formula; space group; functional; result
Ba2PdAuAl6; R-3m; r2SCAN meta-GGA; "wavelength of the dip in reflectivity 480 nm; reflectance at the dip 53 %"
YVIr2Sb2; Pmn21; r2SCAN meta-GGA; "density-of-states mass of conduction electrons 2.7 m_e; effective conduction band density of states (300 K) 1.1e+20 cm^-3; CB1–CB2 separation 0.00 eV; hole mass 1.1 m_e; valence band DOS mass 1.8 m_e; hole effective density of states (Nv) at room temperature 6.2e+19 cm^-3"
C3H7N11O2; Cc; r2SCAN+rVV10; "density-of-states mass of conduction electrons 14 m_e; effective conduction band density of states (300 K) 1.4e+21 cm^-3; CB1–CB2 separation 0.00 eV; hole mass 7.0 m_e; valence band DOS mass 6.9 m_e; hole effective density of states (Nv) at room temperature 4.5e+20 cm^-3"
PaRu2Au; P4/mmm; r2SCAN meta-GGA; electronic DOS at the Fermi energy 0.73 per eV per atom
cesium tetraperoxotantalate (Cs3Ta(O2)4); I-42m; r2SCAN meta-GGA; "density-of-states mass of conduction electrons 2.1 m_e; effective conduction band density of states (300 K) 7.8e+19 cm^-3; CB1–CB2 separation 0.24 eV; hole mass 9.5 m_e; valence band DOS mass 13 m_e; hole effective density of states (Nv) at room temperature 1.2e+21 cm^-3"
K4Cu3MgF12; Cmmm; r2SCAN+U; "K-site Vzz 0.48 ×10²¹ V/m²; EFG asymmetry parameter η at the K site 0.28; absolute value of eQV_zz/h at the potassium nucleus 0.707 MHz; highest-frequency K NQR line 0.358 MHz; Mg-site Vzz 0.77 ×10²¹ V/m²; EFG asymmetry parameter η at the Mg site 0.61"
Ge1 Mo1 V2; P42/mmc; r2SCAN meta-GGA; "σ_abs/V for a small spherical nanoparticle in water at λ = 400–700 nm 9.3 μm²/μm³; σ_abs/V for a small spherical nanoparticle in water at λ = 700–1350 nm 3.2 μm²/μm³"
C32H18F4; P-1; r2SCAN+rVV10; "mean Bader basin volume V_Bader of C 10.2 Å³; mean Bader basin volume V_Bader of H 6.5 Å³; mean Bader basin volume V_Bader of F 16.0 Å³"
Co1 Ir1 O6 Sr2; P-1; r2SCAN+U; "hull distance 0.0 meV per atom; calculated density 7.05 g/cc; SOC-corrected formation energy -2.041 eV/atom"
Ni1 Pd6 V2; Fmmm; r2SCAN meta-GGA; "stiffness matrix element C44 92.9 GPa; stiffness matrix element C55 107 GPa; stiffness matrix element C66 92.0 GPa"
Pd3Zn3Si; R-3m; r2SCAN meta-GGA; electronic DOS at the Fermi energy 0.32 per eV per atom
CuZn2AlS4; I-42m; r2SCAN meta-GGA; electron effective mass m* 0.23 m_e
O12 Os3 Rb2 U1; C2; r2SCAN meta-GGA; "per-atom electron population of the occupied Os(5d) states 5.2; band center ε_5d − EF of occupied Os states -4.84 eV; per-atom electron population of the occupied O(2p) states 4.8; band center ε_2p − EF of occupied O states -4.21 eV"
Cu1 Mg30 Nb1 O32; P4/mmm; r2SCAN shifted to the HSE06 gap; "calculated absorption edge offset above Eg 2.13 eV; direct-transition absorption onset at α = 10 × 10⁴ cm⁻¹ 3.96 eV; absorption coefficient at 589 nm from direct transitions 0.00 per μm; ideal PCE at 0.5 μm absorber thickness (direct transitions only) 0.7 %"
CaMgRh; Pnma; r2SCAN meta-GGA; "absolute value of eQV_zz/h at the magnesium nucleus 2.51 MHz; highest-frequency Mg NQR line 0.751 MHz; Rh-site Vzz -2.66 ×10²¹ V/m²; EFG asymmetry parameter η at the Rh site 0.15"
Br2 Cl6 Fe1 Na6; Fm-3m; r2SCAN+U+rVV10 shifted to the HSE06 gap; "long-wavelength refractive index 1.64; high-frequency dielectric constant 2.69; RI at 589 nm 1.66; Abbe number (νd) 42; direct-transition absorption onset at α = 1 × 10⁴ cm⁻¹ 5.29 eV; calculated absorption edge offset above Eg 1.32 eV"
Ag1 Ti1 Zn4; P6/mmm; r2SCAN meta-GGA; "mean Bader charge on titanium atoms 1.29 e; mean Bader charge on silver atoms -0.39 e; mean Bader charge on zinc atoms -0.23 e"
F7 Gd1 Hf1; P21; r2SCAN meta-GGA; "hull distance 17 meV per atom; energy of cohesion 6.05 eV/atom; calculated density 5.46 g/cc; SOC-corrected formation energy -4.205 eV/atom"
Ba2 Pd1 Si1; Amm2; r2SCAN meta-GGA; "reflectance at 450 nm 39 %; reflectance at 550 nm 44 %; reflectance at 633 nm 41 %; reflectance at 650 nm 40 %"
As1 Ge1 Pt6 Sr2; C2/m; r2SCAN meta-GGA; "ε″ (interband, 0.5 eV) 44; ε″ (interband, 0.75 eV) 34; ε″ (interband, 1 eV) 30; ε″ (interband, 1.25 eV) 25; ε″ (interband, 1.5 eV) 21; ε″ (interband, 2 eV) 19"
ordered La3IrTe1.5Se0.5; C2/m; r2SCAN+rVV10; ΔHf -1.58 eV/atom
Bi1 S8 Sb4; F-43m; r2SCAN+rVV10; "σ_abs/V for a small spherical nanoparticle in water at λ = 400–700 nm 7.1 μm²/μm³; σ_abs/V for a small spherical nanoparticle in water at λ = 700–1350 nm 0.54 μm²/μm³"
Bi1 O3 V1; P21/c; r2SCAN+U; "stiffness matrix element C11 260 GPa; stiffness matrix element C12 145 GPa; stiffness matrix element C13 128 GPa; stiffness matrix element C22 264 GPa; stiffness matrix element C23 128 GPa; stiffness matrix element C33 284 GPa"
As6 Ba2 O11; P-1; r2SCAN meta-GGA; "per-atom electron population of the occupied O(2p) states 5.0; occupied O 2p band centre relative to the VBM -3.06 eV"